Simulation summary

adsorbed Ru(PF₃) on Al-terminated RuAl(100) / rev-vdW-DF2 / shortest Ru–Al bond length between adsorbate and surface 2.46 Å / shortest bond between an Ru atom of the adsorbate and an Ru atom of the surface 2.92 Å / Ru-P bond length of the adsorbed species 2.20 Å / F-P bond length of the adsorbed species 1.60 Å